Relaxed structures from a DFT study of the reaction N-H* + N-Zr(C5H5)(NMe2)2* → (N)2Zr(C5H5)(NMe2)* + HNMe2 (later ligand exchange; following N-H* + ZrCp(NMe2)3 → N-Zr(C5H5)(NMe2)2* + HNMe2; the grafted Zr is bonded to one NH of the surface) on β-Si3N4(0001) with 6.0 NH2 and 6.0 NH per nm²

They can include metastable forms, forms that only their symmetry keeps from distorting, and reference structures, such as a clean host or a free molecule. Many lattices were held, and may come from another functional. Learned potentials proposed many of the starting structures, and made any amorphous part.

A slab (9 C, 61 H, 71 N, 45 Si and 1 Zr atoms), relaxed in r2SCAN+rVV10 with the first 60 atoms held:
187
Lattice="13.1581 0 0 -6.5791 11.3953 0 0 0 27.5" pbc="T T F"
H 10.907 0.976 6
H 6.859 1.361 6
H 1.971 1.461 6
H 4.328 4.775 6
H 0.28 5.159 6
H 8.55 5.26 6
H -2.251 8.573 6
H 6.859 8.958 6
H 1.971 9.058 6
H 4.546 1.866 6.36
H -0.657 2.727 6.36
H 9.269 3.005 6.359
H -2.033 5.664 6.36
H 5.922 6.525 6.36
H 2.689 6.803 6.359
H 4.546 9.463 6.36
H -0.657 10.323 6.36
H -3.89 10.602 6.359
N 8.772 0 7.197
Si 10.487 0.212 7.197
Si 7.731 1.379 7.197
Si 1.52 2.207 7.197
N -0.203 2.392 7.197
N 4.609 2.426 7.197
N 8.752 2.779 7.197
N 2.193 3.798 7.197
Si 3.908 4.011 7.197
Si 1.152 5.177 7.197
Si 8.099 6.006 7.197
N -1.97 6.225 7.197
N 6.376 6.191 7.197
N 2.173 6.577 7.197
N -4.386 7.597 7.197
Si -2.672 7.809 7.197
Si 7.731 8.975 7.197
Si 1.52 9.804 7.197
N -0.203 9.989 7.197
N 4.609 10.023 7.197
N -4.406 10.375 7.197
N 4.386 0 8.649
N 10.985 1.02 8.649
N 1.97 1.372 8.649
N 6.783 1.406 8.649
Si 5.059 1.591 8.649
Si -1.152 2.42 8.649
Si 9.251 3.586 8.649
N -2.193 3.799 8.649
N 4.406 4.818 8.649
N 0.203 5.205 8.649
N 8.549 5.171 8.649
Si -1.52 5.389 8.649
Si 5.427 6.218 8.649
Si 2.672 7.384 8.649
N 4.386 7.597 8.649
N -2.173 8.617 8.649
N 1.97 8.969 8.649
N 6.782 9.003 8.649
Si 5.059 9.188 8.649
Si -1.152 10.017 8.649
Si -3.908 11.183 8.649
N 8.773 0.001 10.132
Si 10.494 0.201 10.1
Si 7.738 1.391 10.101
Si 1.506 2.211 10.097
N -0.22 2.396 10.094
N 4.616 2.413 10.093
N 8.761 2.793 10.095
N 2.192 3.8 10.13
Si 3.913 3.999 10.102
Si 1.156 5.19 10.113
Si 8.084 6.006 10.101
N -1.957 6.21 10.098
N 6.361 6.191 10.094
N 2.179 6.592 10.093
N -4.384 7.596 10.133
Si -2.663 7.795 10.101
Si 7.739 8.986 10.101
Si 1.505 9.805 10.099
N -0.219 9.989 10.093
N 4.619 10.012 10.094
N -4.399 10.386 10.091
N 1.949 1.374 11.544
Si -3.915 11.198 11.55
N 4.383 0 11.641
N 10.994 1.006 11.554
N 6.794 1.421 11.554
Si 5.073 1.586 11.554
Si -1.161 2.414 11.556
Si 9.248 3.604 11.555
N 4.416 4.797 11.555
N 0.224 5.225 11.582
N 8.53 5.176 11.556
Si -1.493 5.39 11.563
Si 5.413 6.205 11.554
Si 2.668 7.401 11.553
N 4.387 7.598 11.641
N -2.164 8.595 11.555
N 1.951 8.974 11.553
N 6.794 9.016 11.555
Si 5.075 9.183 11.553
Si -1.167 10.007 11.552
N -2.191 3.804 11.653
N -0.151 2.429 12.938
N 4.566 2.446 12.938
N 8.758 2.723 12.935
N 6.417 6.219 12.936
N 2.195 6.523 12.935
N -0.162 10.026 12.932
N 4.557 10.047 12.935
N -4.403 10.316 12.929
Si 10.473 0.226 13.009
Si 7.721 1.366 13.017
Si 1.549 2.208 13.007
Si 3.905 4.02 13.02
Si 8.108 6.007 13.017
N -2.023 6.248 12.952
Si -2.687 7.829 13.018
Si 7.721 8.959 13.017
Si 1.531 9.814 13.008
Si 1.164 5.164 13.062
N 8.771 0.004 13.176
N 2.203 3.794 13.169
N 8.77 7.594 13.187
H 4.128 1.82 13.617
H 9.517 2.673 13.616
H -0.501 3.084 13.635
H -2.501 5.607 13.589
H 2.964 6.482 13.606
H 6.073 6.891 13.624
H 4.132 9.412 13.613
H -3.642 10.274 13.608
H -0.497 10.711 13.611
N 10.927 1.125 14.421
N 6.724 1.295 14.425
N 2.118 1.372 14.399
N 4.337 4.914 14.429
N 8.667 5.159 14.417
H -0.52 5.877 14.352
N -2.25 8.75 14.411
N 6.72 8.892 14.425
N 2.072 8.97 14.412
H 1.806 0.415 14.5
H 11.922 1.288 14.524
H 6.036 2.027 14.549
H 8.344 4.206 14.522
N 0.256 5.232 14.531
H 1.719 8.027 14.513
H 5.314 5.112 14.596
H -1.274 8.968 14.557
H 6.046 9.635 14.553
H 1.908 1.92 15.23
H 10.541 0.735 15.273
H 7.22 1.099 15.284
H 3.853 4.639 15.275
H 8.585 5.673 15.285
H -2.723 8.511 15.271
H 7.212 8.682 15.283
H 1.979 9.489 15.276
H -2.266 6.352 15.639
H 2.842 6.921 15.742
H 10.516 3.814 16.372
H 0.364 0.847 16.502
H -0.948 2.025 16.648
Zr 0.418 4.809 16.568
C -1.932 5.911 16.566
C 2.934 6.815 16.82
N 0.975 2.825 16.963
C -2.125 4.566 16.956
H 3.998 6.625 17.036
H 2.628 1.502 17.117
C 0.022 1.735 17.059
N 2.106 5.737 17.314
H 2.678 7.78 17.291
H 2.992 3.203 17.447
C 2.236 2.425 17.572
C -1.188 6.564 17.572
H -0.861 7.596 17.558
H -0.133 1.418 18.105
C -1.501 4.388 18.215
C -0.926 5.623 18.596
H 2.121 2.222 18.651
C 2.355 5.521 18.728
H -1.467 3.47 18.786
H 3.407 5.246 18.904
H 1.741 4.706 19.125
H 2.147 6.425 19.326
H -0.381 5.815 19.509

A slab (9 C, 61 H, 71 N, 45 Si and 1 Zr atoms), relaxed in r2SCAN+rVV10 with the first 60 atoms held:
187
Lattice="13.1581 0 0 -6.5791 11.3953 0 0 0 27.5" pbc="T T F"
H 10.907 0.976 6
H 6.859 1.361 6
H 1.971 1.461 6
H 4.328 4.775 6
H 0.28 5.159 6
H 8.55 5.26 6
H -2.251 8.573 6
H 6.859 8.958 6
H 1.971 9.058 6
H 4.546 1.866 6.36
H -0.657 2.727 6.36
H 9.269 3.005 6.359
H -2.033 5.664 6.36
H 5.922 6.525 6.36
H 2.689 6.803 6.359
H 4.546 9.463 6.36
H -0.657 10.323 6.36
H -3.89 10.602 6.359
N 8.772 0 7.197
Si 10.487 0.212 7.197
Si 7.731 1.379 7.197
Si 1.52 2.207 7.197
N -0.203 2.392 7.197
N 4.609 2.426 7.197
N 8.752 2.779 7.197
N 2.193 3.798 7.197
Si 3.908 4.011 7.197
Si 1.152 5.177 7.197
Si 8.099 6.006 7.197
N -1.97 6.225 7.197
N 6.376 6.191 7.197
N 2.173 6.577 7.197
N -4.386 7.597 7.197
Si -2.672 7.809 7.197
Si 7.731 8.975 7.197
Si 1.52 9.804 7.197
N -0.203 9.989 7.197
N 4.609 10.023 7.197
N -4.406 10.375 7.197
N 4.386 0 8.649
N 10.985 1.02 8.649
N 1.97 1.372 8.649
N 6.783 1.406 8.649
Si 5.059 1.591 8.649
Si -1.152 2.42 8.649
Si 9.251 3.586 8.649
N -2.193 3.799 8.649
N 4.406 4.818 8.649
N 0.203 5.205 8.649
N 8.549 5.171 8.649
Si -1.52 5.389 8.649
Si 5.427 6.218 8.649
Si 2.672 7.384 8.649
N 4.386 7.597 8.649
N -2.173 8.617 8.649
N 1.97 8.969 8.649
N 6.782 9.003 8.649
Si 5.059 9.188 8.649
Si -1.152 10.017 8.649
Si -3.908 11.183 8.649
N 8.774 0 10.135
Si 10.495 0.202 10.101
Si 7.739 1.39 10.101
Si 1.506 2.21 10.1
N -0.22 2.395 10.096
N 4.615 2.412 10.09
N 8.761 2.792 10.094
N 2.191 3.8 10.133
Si 3.912 3.998 10.1
Si 1.156 5.192 10.114
Si 8.084 6.007 10.099
N -1.96 6.21 10.095
N 6.361 6.194 10.09
N 2.18 6.592 10.096
N -4.386 7.597 10.134
Si -2.664 7.794 10.1
Si 7.737 8.988 10.102
Si 1.506 9.804 10.102
N -0.218 9.987 10.093
N 4.618 10.013 10.093
N -4.401 10.389 10.093
Si 5.071 1.577 11.547
Si 5.411 6.213 11.545
N 10.995 1.004 11.558
N 1.949 1.379 11.553
N 6.792 1.417 11.552
Si -1.159 2.413 11.56
Si 9.246 3.602 11.555
N 4.421 4.799 11.551
N 0.223 5.232 11.581
N 8.525 5.174 11.555
Si -1.496 5.389 11.559
Si 2.666 7.398 11.558
N 4.384 7.601 11.637
N -2.166 8.594 11.553
N 1.95 8.972 11.558
N 6.793 9.023 11.556
Si 5.073 9.186 11.553
Si -1.166 10.003 11.552
Si -3.917 11.201 11.553
N -2.198 11.388 11.637
N -2.192 3.802 11.653
N -0.149 2.434 12.942
N 4.545 2.429 12.922
N 8.758 2.714 12.932
N -2.049 6.245 12.939
N 6.416 6.25 12.922
N 2.198 6.522 12.945
N -0.162 10.02 12.933
N 4.555 10.046 12.938
N -4.41 10.328 12.937
Si 10.471 0.224 13.013
Si 7.718 1.358 13.015
Si 1.551 2.22 13.017
Si 3.911 4.013 13.009
Si 8.102 6.017 13.008
Si -2.693 7.833 13.015
Si 7.717 8.969 13.021
Si 1.53 9.805 13.017
Si 1.15 5.17 13.073
N 2.208 3.807 13.184
N 8.764 7.602 13.19
N 2.19 11.393 13.184
H 4.105 1.803 13.599
H 9.518 2.661 13.612
H -0.485 3.115 13.624
H -2.537 5.603 13.567
H 2.946 6.513 13.638
H 6.078 6.934 13.6
H 4.135 9.41 13.617
H -3.65 10.288 13.618
H -0.502 10.7 13.614
H -0.62 5.818 14.251
N 10.931 1.127 14.422
N 6.712 1.295 14.416
N 2.126 1.402 14.424
N 4.461 4.857 14.414
H 5.448 5.087 14.391
N 8.632 5.149 14.403
N -2.251 8.752 14.407
N 6.716 8.896 14.427
N 2.069 8.967 14.433
H 11.925 1.307 14.505
H 6.017 2.023 14.523
H 8.318 4.189 14.476
N 0.175 5.212 14.488
H 1.802 0.455 14.568
H 1.707 8.028 14.558
H -1.273 8.953 14.563
H 6.046 9.64 14.566
H 1.977 1.979 15.248
H 10.563 0.732 15.28
H 7.196 1.107 15.284
H 4.242 4.356 15.268
H 8.528 5.638 15.283
H -2.736 8.528 15.264
H 7.204 8.667 15.284
H 1.968 9.508 15.283
H -2.445 6.385 15.601
H 2.581 5.4 15.845
H 10.498 3.776 16.141
H 3.02 7.079 16.097
C -2.148 5.91 16.522
H -0.745 2.048 16.556
Zr 0.21 4.98 16.583
C 2.72 6.163 16.628
H 0.698 1.033 16.672
C -2.253 4.525 16.81
C 0.188 1.907 17.109
N 1.011 3.1 17.055
H 3.578 5.833 17.239
H 2.834 2.067 17.38
N 1.513 6.325 17.408
C -1.538 6.544 17.623
H -1.291 7.595 17.691
C 2.237 2.892 17.804
H 2.858 3.79 17.799
H 1.863 8.346 17.906
H -0.07 1.635 18.148
C -1.718 4.313 18.103
C 1.636 7.377 18.382
H -1.644 3.364 18.615
C -1.267 5.555 18.601
H 2.035 2.632 18.857
H 0.717 7.488 18.958
H 2.455 7.171 19.089
H -0.786 5.715 19.556

A slab (9 C, 61 H, 71 N, 45 Si and 1 Zr atoms), relaxed in r2SCAN+rVV10 with the first 60 atoms held:
187
Lattice="13.1581 0 0 -6.5791 11.3953 0 0 0 27.5" pbc="T T F"
H 10.907 0.976 6
H 6.859 1.361 6
H 1.971 1.461 6
H 4.328 4.775 6
H 0.28 5.159 6
H 8.55 5.26 6
H -2.251 8.573 6
H 6.859 8.958 6
H 1.971 9.058 6
H 4.546 1.866 6.36
H -0.657 2.727 6.36
H 9.268 3.005 6.359
H -2.033 5.664 6.36
H 5.922 6.525 6.36
H 2.69 6.803 6.359
H 4.546 9.463 6.36
H -0.657 10.323 6.36
H -3.89 10.602 6.359
N 8.772 0 7.197
Si 10.487 0.212 7.197
Si 7.731 1.378 7.197
Si 1.52 2.207 7.197
N -0.203 2.392 7.197
N 4.609 2.426 7.197
N 8.752 2.779 7.197
N 2.193 3.798 7.197
Si 3.908 4.011 7.197
Si 1.152 5.177 7.197
Si 8.099 6.006 7.197
N -1.97 6.225 7.197
N 6.376 6.19 7.197
N 2.173 6.577 7.197
N -4.386 7.597 7.197
Si -2.672 7.809 7.197
Si 7.731 8.975 7.197
Si 1.52 9.804 7.197
N -0.203 9.989 7.197
N 4.609 10.023 7.197
N -4.406 10.375 7.197
N 4.386 0 8.649
N 10.985 1.02 8.649
N 1.97 1.372 8.649
N 6.782 1.406 8.649
Si 5.059 1.591 8.649
Si -1.152 2.42 8.649
Si 9.251 3.586 8.649
N -2.193 3.798 8.649
N 4.406 4.818 8.649
N 0.203 5.205 8.649
N 8.549 5.171 8.649
Si -1.52 5.39 8.649
Si 5.427 6.218 8.649
Si 2.672 7.384 8.649
N 4.386 7.597 8.649
N -2.173 8.617 8.649
N 1.97 8.969 8.649
N 6.782 9.003 8.649
Si 5.059 9.188 8.649
Si -1.152 10.017 8.649
Si -3.908 11.183 8.649
Si 10.491 0.199 10.101
Si 7.739 1.389 10.101
Si 1.505 2.206 10.102
N -0.218 2.389 10.093
N 4.613 2.412 10.09
N 8.761 2.791 10.091
N 2.193 3.798 10.135
Si 3.914 3.997 10.099
Si 1.161 5.191 10.1
Si 8.085 6.007 10.101
N -1.961 6.213 10.094
N 6.36 6.191 10.094
N 2.181 6.593 10.095
N -4.387 7.598 10.135
Si -2.664 7.798 10.103
Si 7.736 8.987 10.102
Si 1.505 9.8 10.114
N -0.219 9.987 10.096
N 4.615 10.008 10.096
N -4.401 10.388 10.094
N 2.192 11.393 10.134
Si 5.072 1.579 11.545
Si 9.256 3.602 11.548
N 10.99 0.998 11.553
N 1.947 1.371 11.556
N 6.791 1.428 11.552
Si -1.163 2.402 11.553
N -2.185 3.798 11.637
N 4.415 4.795 11.555
N 0.219 5.223 11.554
N 8.534 5.173 11.553
Si -1.501 5.384 11.552
Si 5.415 6.207 11.554
Si 2.661 7.406 11.558
N -2.165 8.597 11.558
N 1.937 8.972 11.581
N 6.791 9.02 11.558
Si 5.069 9.185 11.559
Si -1.16 10.005 11.559
Si -3.913 11.196 11.554
N -2.196 11.391 11.637
N 4.383 7.596 11.652
N -0.161 2.414 12.937
N 4.536 2.43 12.922
N 8.781 2.722 12.924
N -2.018 6.244 12.934
N 6.428 6.229 12.931
N 2.197 6.498 12.938
N -0.167 10.038 12.946
N 4.546 10.048 12.942
N -4.398 10.317 12.938
Si 10.462 0.233 13.018
Si 7.727 1.379 13.01
Si 1.531 2.2 13.021
Si 3.897 4.008 13.009
Si 1.142 5.147 13.015
Si 8.122 6.005 13.015
Si -2.677 7.818 13.018
Si 7.729 8.956 13.013
Si 1.528 9.805 13.075
N 8.758 0.008 13.185
N 2.192 3.79 13.19
N -4.382 7.596 13.183
H 4.11 1.796 13.6
H 9.544 2.654 13.601
H -0.506 3.092 13.618
H -2.437 5.61 13.615
H 2.998 6.396 13.565
H 6.095 6.914 13.61
H 4.122 9.417 13.623
H -3.637 10.271 13.617
H -0.531 10.693 13.637
H 1.854 7.948 14.251
N 10.885 1.137 14.425
N 2.093 1.367 14.427
N 6.719 1.427 14.413
H 6.024 2.166 14.389
N 4.386 4.9 14.402
N 0.127 5.075 14.409
N 8.677 5.168 14.42
N -2.22 8.704 14.432
N 6.718 8.901 14.422
H 8.393 4.203 14.528
H 5.375 5.109 14.469
N 1.982 8.94 14.489
H 6.062 9.67 14.505
H 1.78 0.415 14.561
H 11.868 1.33 14.566
H -0.536 5.823 14.562
H -1.226 8.865 14.552
H 10.466 0.713 15.249
H 7.259 1.489 15.269
H 2.042 1.902 15.285
H 4.022 4.56 15.283
H 0.568 4.775 15.267
H 8.584 5.685 15.285
H -2.632 8.342 15.284
H 7.243 8.78 15.28
H 2.308 6.081 15.589
H 0.64 10.925 15.864
H 4.668 7.206 16.144
H -1.032 10.455 16.1
C 2.565 6.573 16.514
Zr 2.183 9.077 16.583
H 5.206 9.71 16.573
C -0.094 10.656 16.64
H 11.939 0.073 16.67
C 3.813 7.178 16.809
C 4.858 10.594 17.115
N 3.414 10.707 17.055
H 6.33 0.164 17.254
H 9.976 1.411 17.356
N 0.371 9.529 17.417
C 1.706 6.774 17.613
H 0.673 6.458 17.676
C 9.558 0.486 17.788
H 8.469 0.577 17.78
H -1.546 8.787 17.895
C 3.722 7.742 18.104
H 5.219 10.519 18.156
C -0.605 9.096 18.381
C 2.42 7.502 18.597
H 4.503 8.282 18.62
H 9.881 0.453 18.843
H -0.232 8.254 18.965
H -0.861 9.906 19.082
H 2.038 7.832 19.553

A slab (9 C, 61 H, 71 N, 45 Si and 1 Zr atoms), relaxed in r2SCAN+rVV10 with the first 60 atoms held:
187
Lattice="13.1581 0 0 -6.5791 11.3953 0 0 0 27.5" pbc="T T F"
H 10.907 0.976 6
H 6.859 1.361 6
H 1.971 1.461 6
H 4.328 4.775 6
H 0.28 5.159 6
H 8.55 5.26 6
H -2.251 8.573 6
H 6.859 8.958 6
H 1.971 9.058 6
H 4.546 1.866 6.36
H -0.657 2.727 6.36
H 9.269 3.005 6.359
H -2.033 5.664 6.36
H 5.922 6.525 6.36
H 2.689 6.803 6.359
H 4.546 9.463 6.36
H -0.657 10.323 6.36
H -3.89 10.602 6.359
N 8.772 0 7.197
Si 10.487 0.212 7.197
Si 7.731 1.379 7.197
Si 1.52 2.207 7.197
N -0.203 2.392 7.197
N 4.609 2.426 7.197
N 8.752 2.779 7.197
N 2.193 3.798 7.197
Si 3.908 4.011 7.197
Si 1.152 5.177 7.197
Si 8.099 6.006 7.197
N -1.97 6.225 7.197
N 6.376 6.191 7.197
N 2.173 6.577 7.197
N -4.386 7.597 7.197
Si -2.672 7.809 7.197
Si 7.731 8.975 7.197
Si 1.52 9.804 7.197
N -0.203 9.989 7.197
N 4.609 10.023 7.197
N -4.406 10.375 7.197
N 4.386 0 8.649
N 10.985 1.02 8.649
N 1.97 1.372 8.649
N 6.783 1.406 8.649
Si 5.059 1.591 8.649
Si -1.152 2.42 8.649
Si 9.251 3.586 8.649
N -2.193 3.799 8.649
N 4.406 4.818 8.649
N 0.203 5.205 8.649
N 8.549 5.171 8.649
Si -1.52 5.389 8.649
Si 5.427 6.218 8.649
Si 2.672 7.384 8.649
N 4.386 7.597 8.649
N -2.173 8.617 8.649
N 1.97 8.969 8.649
N 6.782 9.003 8.649
Si 5.059 9.188 8.649
Si -1.152 10.017 8.649
Si -3.908 11.183 8.649
N 8.774 0 10.133
Si 10.495 0.202 10.102
Si 7.739 1.39 10.1
Si 1.506 2.21 10.101
N -0.22 2.395 10.096
N 4.615 2.412 10.09
N 8.761 2.792 10.094
N 2.191 3.801 10.133
Si 3.913 3.998 10.1
Si 1.156 5.192 10.114
Si 8.084 6.007 10.099
N -1.96 6.21 10.095
N 6.361 6.194 10.09
N 2.18 6.591 10.095
N -4.386 7.597 10.134
Si -2.664 7.795 10.1
Si 7.737 8.988 10.102
Si 1.507 9.804 10.102
N -0.218 9.987 10.093
N 4.618 10.013 10.093
N -4.401 10.39 10.093
Si 5.071 1.578 11.547
Si 5.411 6.213 11.545
N 10.996 1.004 11.558
N 1.949 1.379 11.553
N 6.792 1.417 11.552
Si -1.159 2.413 11.56
Si 9.247 3.602 11.554
N 4.421 4.799 11.551
N 0.223 5.232 11.581
N 8.525 5.174 11.555
Si -1.496 5.389 11.558
Si 2.666 7.398 11.558
N 4.384 7.601 11.637
N -2.165 8.595 11.553
N 1.949 8.971 11.557
N 6.794 9.023 11.556
Si 5.074 9.185 11.553
Si -1.166 10.003 11.551
Si -3.917 11.202 11.553
N -2.198 11.388 11.636
N -2.192 3.802 11.652
N -0.149 2.435 12.942
N 4.545 2.428 12.922
N 8.76 2.714 12.931
N -2.05 6.246 12.939
N 6.417 6.251 12.921
N 2.199 6.521 12.945
N -0.163 10.022 12.933
N 4.554 10.045 12.937
N -4.41 10.329 12.937
Si 10.471 0.223 13.013
Si 7.719 1.358 13.014
Si 1.551 2.22 13.018
Si 3.911 4.013 13.01
Si 8.103 6.017 13.009
Si -2.693 7.835 13.015
Si 7.718 8.969 13.021
Si 1.529 9.804 13.017
Si 1.15 5.171 13.074
N 2.208 3.808 13.185
N 8.765 7.603 13.19
N 2.19 11.392 13.183
H 4.105 1.802 13.599
H 9.519 2.66 13.61
H -0.484 3.117 13.624
H -2.541 5.604 13.566
H 2.947 6.513 13.637
H 6.079 6.933 13.601
H 4.136 9.409 13.617
H -3.649 10.288 13.618
H -0.501 10.703 13.614
H -0.627 5.813 14.244
N 10.93 1.126 14.421
N 6.715 1.297 14.418
N 2.124 1.403 14.425
N 4.462 4.857 14.414
H 5.45 5.085 14.391
N 8.634 5.148 14.402
N -2.25 8.755 14.406
N 6.716 8.898 14.427
N 2.064 8.965 14.433
H 11.924 1.308 14.503
H 6.02 2.025 14.522
H 8.32 4.188 14.475
N 0.172 5.214 14.488
H 1.801 0.455 14.569
H 1.699 8.028 14.556
H -1.271 8.957 14.561
H 6.049 9.645 14.565
H 10.563 0.732 15.28
H 7.206 1.12 15.284
H 1.978 1.978 15.251
H 4.241 4.359 15.269
H 8.534 5.637 15.283
H -2.734 8.531 15.263
H 7.203 8.669 15.284
H 1.96 9.506 15.283
H -2.448 6.409 15.593
H 2.568 5.38 15.856
H 10.484 3.804 16.15
H 3.019 7.061 16.08
H -0.772 2.087 16.523
C -2.154 5.938 16.518
Zr 0.199 4.998 16.584
C 2.714 6.156 16.625
H 0.656 1.054 16.654
C -2.265 4.556 16.814
C 0.149 1.93 17.091
N 0.986 3.114 17.065
H 3.569 5.829 17.24
H 2.798 2.067 17.412
N 1.508 6.338 17.404
C -1.543 6.578 17.616
H -1.294 7.629 17.678
C 2.194 2.888 17.835
H 2.819 3.784 17.859
H 1.862 8.363 17.881
H -0.131 1.65 18.122
C -1.73 4.349 18.108
C 1.637 7.398 18.367
H -1.659 3.403 18.624
C -1.275 5.594 18.598
H 1.968 2.612 18.879
H 0.72 7.515 18.946
H 2.46 7.2 19.073
H -0.795 5.759 19.553

A slab (9 C, 61 H, 71 N, 45 Si and 1 Zr atoms), relaxed in r2SCAN+rVV10 with the first 60 atoms held:
187
Lattice="13.1581 0 0 -6.5791 11.3953 0 0 0 27.5" pbc="T T F"
H 10.907 0.976 6
H 6.859 1.361 6
H 1.971 1.461 6
H 4.328 4.775 6
H 0.28 5.159 6
H 8.55 5.26 6
H -2.251 8.573 6
H 6.859 8.958 6
H 1.971 9.058 6
H 4.546 1.866 6.36
H -0.657 2.727 6.36
H 9.269 3.005 6.359
H -2.033 5.664 6.36
H 5.922 6.525 6.36
H 2.689 6.803 6.359
H 4.546 9.463 6.36
H -0.657 10.323 6.36
H -3.89 10.602 6.359
N 8.772 0 7.197
Si 10.487 0.212 7.197
Si 7.731 1.379 7.197
Si 1.52 2.207 7.197
N -0.203 2.392 7.197
N 4.609 2.426 7.197
N 8.752 2.779 7.197
N 2.193 3.798 7.197
Si 3.908 4.011 7.197
Si 1.152 5.177 7.197
Si 8.099 6.006 7.197
N -1.97 6.225 7.197
N 6.376 6.191 7.197
N 2.173 6.577 7.197
N -4.386 7.597 7.197
Si -2.672 7.809 7.197
Si 7.731 8.975 7.197
Si 1.52 9.804 7.197
N -0.203 9.989 7.197
N 4.609 10.023 7.197
N -4.406 10.375 7.197
N 4.386 0 8.649
N 10.985 1.02 8.649
N 1.97 1.372 8.649
N 6.783 1.406 8.649
Si 5.059 1.591 8.649
Si -1.152 2.42 8.649
Si 9.251 3.586 8.649
N -2.193 3.799 8.649
N 4.406 4.818 8.649
N 0.203 5.205 8.649
N 8.549 5.171 8.649
Si -1.52 5.389 8.649
Si 5.427 6.218 8.649
Si 2.672 7.384 8.649
N 4.386 7.597 8.649
N -2.173 8.617 8.649
N 1.97 8.969 8.649
N 6.782 9.003 8.649
Si 5.059 9.188 8.649
Si -1.152 10.017 8.649
Si -3.908 11.183 8.649
N 8.772 0 10.131
Si 10.493 0.201 10.099
Si 7.738 1.39 10.1
Si 1.507 2.21 10.101
N -0.219 2.394 10.095
N 4.614 2.412 10.092
N 8.76 2.793 10.094
N 2.19 3.8 10.132
Si 3.911 3.998 10.098
Si 1.155 5.191 10.113
Si 8.085 6.009 10.098
N -1.96 6.209 10.098
N 6.362 6.195 10.089
N 2.178 6.591 10.094
N -4.384 7.598 10.133
Si -2.662 7.796 10.103
Si 7.739 8.989 10.101
Si 1.505 9.804 10.1
N -0.22 9.989 10.095
N 4.619 10.012 10.092
N -4.398 10.39 10.095
N 4.416 4.802 11.544
Si 5.41 6.213 11.543
N 10.992 1.005 11.552
N 1.952 1.378 11.555
N 6.792 1.419 11.552
Si 5.071 1.587 11.554
Si -1.162 2.411 11.556
Si 9.244 3.603 11.554
N 0.22 5.226 11.579
N 8.528 5.176 11.553
Si -1.499 5.387 11.562
Si 2.664 7.398 11.556
N 4.382 7.601 11.635
N -2.162 8.595 11.56
N 1.951 8.972 11.553
N 6.795 9.022 11.554
Si 5.075 9.184 11.551
Si -1.161 10.005 11.558
Si -3.913 11.201 11.556
N -2.193 11.394 11.648
N -2.194 3.8 11.656
N -0.152 2.426 12.937
N 4.561 2.453 12.935
N 8.753 2.721 12.934
N 6.416 6.247 12.918
N 2.187 6.526 12.943
N -0.155 10.017 12.942
N 4.563 10.047 12.933
N -4.406 10.327 12.939
Si 10.475 0.221 13.006
Si 7.719 1.36 13.013
Si 1.547 2.215 13.019
Si 3.904 4.032 13.008
Si 8.101 6.019 13.005
N -2.038 6.241 12.95
Si -2.687 7.828 13.021
Si 7.721 8.967 13.019
Si 1.541 9.804 13.014
Si 1.152 5.168 13.065
N 8.772 0.002 13.173
N 2.203 3.802 13.179
N -4.389 7.602 13.185
H 4.13 1.826 13.617
H 9.522 2.645 13.6
H -0.5 3.093 13.626
H -2.534 5.612 13.587
H 2.95 6.482 13.621
H 6.076 6.929 13.598
H 4.131 9.416 13.61
H -3.651 10.285 13.624
H -0.486 10.709 13.616
H -0.615 5.778 14.314
N 10.92 1.121 14.414
N 6.719 1.29 14.42
N 2.096 1.397 14.435
N 4.377 4.953 14.386
N 8.632 5.164 14.406
N -2.244 8.737 14.42
N 6.718 8.894 14.424
N 2.13 8.98 14.411
H 6.04 2.03 14.544
H 8.321 4.205 14.493
N 0.207 5.189 14.507
H 5.362 5.165 14.473
H 1.85 8.017 14.547
H -1.268 8.97 14.545
H 1.781 0.445 14.569
H 11.907 1.295 14.553
H 6.043 9.634 14.557
H 10.645 3.693 15.208
H 10.472 0.799 15.263
H 7.215 1.092 15.279
H 1.953 1.961 15.269
H 3.993 4.616 15.256
H 8.52 5.664 15.278
H -2.681 8.452 15.286
H 7.208 8.675 15.282
H 2.056 9.508 15.27
H 0.137 7.759 16.071
C -2.192 3.927 16.212
H -2.553 6.12 16.345
Zr 0.225 4.698 16.535
H 3.646 3.128 16.662
C -2.216 5.205 16.817
H 3.005 4.777 16.925
H 11.684 1.968 16.97
C -1.633 3.023 17.138
N 1.578 3.234 17.148
C 0.466 7.726 17.114
H 1.254 8.488 17.241
H 2.231 1.232 17.343
C 2.941 3.733 17.256
N 0.948 6.409 17.459
H 0.505 1.488 17.637
C 1.493 1.93 17.771
H -0.382 8.039 17.752
C -1.698 5.082 18.132
C -1.331 3.735 18.329
H 3.296 3.707 18.301
H -1.583 5.886 18.847
C 1.394 6.364 18.834
H 1.702 1.985 18.853
H 2.284 6.995 18.987
H 1.657 5.344 19.13
H -0.882 3.32 19.221
H 0.619 6.725 19.535
